low-cristobalite SiO2(101) with 4.9 single silanol groups per square nanometre, reaction O-Ni(acac)* + H2S → O-Ni(SH)* + Hacac (co-reactant's ligand exchange; following O-H* + Ni(acac)2 → O-Ni(acac)* + Hacac; the grafted Ni is bonded to one O and one OH of the surface), surface supercell of 1.63 nm²
functional: transition-state theory on HSE06-D3(BJ)//r²SCAN+rVV10
remark: r2SCAN+rVV10 missed its lab check on barriers; the products lie above the transition state
log10 of the reaction rate per free site in s⁻¹ from the gas at 1 Torr and 100 °C: 4.1
log10 of the reaction rate per free site in s⁻¹ from the gas at 1 Torr and 200 °C: 3.6
log10 of the reaction rate per free site in s⁻¹ from the gas at 1 Torr and 300 °C: 3.4
log10 of the reaction rate per free site in s⁻¹ from the gas at 1 Torr and 400 °C: 3.2
log10[k(100 °C)/s⁻¹], starting from the adsorbed state: 8.4
log10[k(200 °C)/s⁻¹], starting from the adsorbed state: 9.2